Calculated properties

- monoclinic FeIr6Ga5 in C2/m, substitutional germanium impurity at the gallium site (site 3 of 3), 1/10 substitution: r2SCAN+rVV10 electronic density of states near the Fermi level (within about 0.4 eV) 0.544 states/eV per atom, spin polarization around the Fermi energy -18.65 %, total spin magnetic moment of the cell 8.541 Bohr magnetons, maximum site-projected spin moment 3.357 Bohr magnetons
- hexagonal LaCu4Ga6 in P-6m2, neutral vacant gallium site (12-fold site), simulation box of 33 atoms: PBEsol electronic density of states near the Fermi level (within about 0.4 eV) 0.315 states/eV per atom